crystal & case & theory & remark & film-to-electrode O transfer energy ΔE [eV] \\
\hline
short-circuited Ta(110)/Hf₀.₅Zr₀.₅O₂(001)/Ta(110) capacitor with a polar Pca2_1 film & 8 cation planes thick, ordered alloy, bcc Ta strained to fit the film, abrupt single-domain model, polarization counted from cubic fluorite, polarized from bottom to top, with one O moved from the film's outermost layer into the electrode at the top interface, one per 79 Å², neutral cell & RPBE on r2SCAN+rVV10 geometries & the same calculation in r2SCAN+rVV10 missed its lab check & 1.42 \\